Computed values

A 2D slab of In5SbSe9 (on the lattice of Bi5SbSe9) was studied in PBEsol, where its ionization energy equals 5.74 eV.
B2NAs (space group C2/m) was studied in r2SCAN (remark: doubtful: it includes the strain energy of another functional's geometry), where its formation energy equals -0.12 eV/atom.
Within LDA, LiLaSb2O7 (space group I-4m2) (-1.5% biaxial strain in the (001) plane) (remark: doubtful) is found to have a hole mass (harmonic mean over directions) of 4.630 m_e.
Si2VMo2N5 (space group R3m) (+0.75% uniaxial strain along [0001]) was studied in LDA, where its density of states within about 0.2 eV of the Fermi level equals 0.433 states/eV per atom.
Within HSE06, MoN2V (space group P6_3/mmc) is found to have a calculated band gap of 0.00 eV.
Fe8Hf2MoW (space group P3m1) was studied in PBEsol (remark: doubtful), where its formation energy equals -0.17 eV/atom.
AlGa5N6 (space group Cm) was studied in PET-MAD-S 1.6 (machine-learned potential), where its volume equals 11.2 Å³/atom.
Cd2MgO4Zn (space group Cm) (at 10 GPa) was studied in HSE06@PBE, where its calculated band gap equals 1.91 eV.